Simulation summary

r2SCAN gives RuCoCaGe₂ (space group I4̄m2) (uniaxial strain ∥ [001]: +2.4%, transverse dimensions constant) a density of states within about 0.2 eV of the Fermi energy of 0.565 states/eV per atom, an energy difference ΔE with respect to the unstrained lattice of 4.138 meV/atom and an axial stress under uniaxial loading (tensile positive) of 3.280 GPa.